Zr<sub>2</sub>S<sub>3</sub>(0 1 0) slab in C2/m, 21.4 Å film; r²SCAN+SOC (remark: doubtful: it includes the strain energy of another functional's geometry); E<sub>surf</sub>: 0.74 J m⁻²
Fr<sub>2</sub>CuF<sub>6</sub> in Fm-3m, neutral H interstitial, 36-atom cell; r2SCAN meta-GGA; maximum host-atom displacement: 0.078 Å
TaIrGe in Pnma; r2SCAN meta-GGA; N(E) within ~0.4 eV of E<sub>F</sub>: 0.308 states/eV per atom
Ag<sub>2</sub>NiO<sub>2</sub> in R-3m, N replacing O, 12.5% N; HSE06 hybrid DFT (remark: doubtful); total spin moment m<sub>s</sub> of the cell: 2.375 μ_B
Ni<sub>5</sub>ZnP in P4/mmm, C replacing P, 1 in 4; r2SCAN meta-GGA; ΔE<sub>sub</sub>: 2.97 eV
NiGeO<sub>3</sub>(0001) slab in R-3, 9.1 Å film; HISS; electron affinity: 1.63 eV
GaAl4PAs4 in Cm, Ge substituting for As (next to 3 Al and 1 Ga), 1 in 20; r2SCAN meta-GGA; a-axis length: 6.889 Å; b-axis lattice constant: 19.97 Å; c: 3.975 Å; mean distance between the dopant and its 4 nearest neighbours: 2.438 Å; volume change per atom: 0.212 %
Pd<sub>5</sub>ZnP in P4/mmm, S replacing P, 1 in 4; vdW-DF2 (remark: doubtful: it includes the strain energy of another functional's geometry); ΔE<sub>sub</sub>: 0.68 eV